Simulation summary

CdZn3S3Se [R3m], -1% uniaxial strain along [0001] by DFT (LDA) => calculated band gap 1.28 eV
Cr3O [P-31c, trigonal], uniaxial [0001] strain of +2.4% by DFT-PBEsol => electronic density of states near the Fermi level (within about 0.4 eV) 1.150 states/eV per atom, strain-induced change in total energy 3.158 meV per atom
In4CdZnSe8 [C2, monoclinic], uniaxial [001] strain of +0.5% by DFT (r2SCAN) => d_max from Se to its first coordination shell 2.654 Å, mean transverse normal strain -0.128 %
Fe5Co3B4 [Cm] by DFT (LDA) => spin polarization P close to the Fermi level -16.38 %, max. atomic spin moment m_s 1.646 μ_B
4H-Ge, under biaxial strain of +1.2% in the (0001) plane by DFT-PBE => lowest ω_opt(Γ) (< 0 if imaginary) 46.33 cm-1
Zn5S4Te [R3m, rhombohedral] by Stillinger-Weber (force field) (remark: without LO-TO splitting) => maximum zone-center phonon frequency (no LO-TO splitting) 453 cm-1
zinc-blende CuCl [F-43m] by DFT-PBEsol (remark: doubtful) => polycrystalline longitudinal sound velocity 4.270 km/s, aggregate shear-wave velocity V_S 1.522 km/s, θ_D from elastic constants 194.8 K; vs experimental value: longitudinal speed of sound = 3.512 km/s (zincblende, Hill average from single-crystal stiffnesses, ultrasonic pulse), transverse speed of sound = 1.456 km/s (zincblende, Hill average from single-crystal stiffnesses, ultrasonic pulse), Debye temperature = 240 K (sphalerite, 300 K)
AlSi2O6 [C222], -1% biaxial strain in the (001) plane by DFT-PBEsol => d_max from O to its first coordination shell 1.735 Å, relative change in the (001) interplanar spacing 1.373 %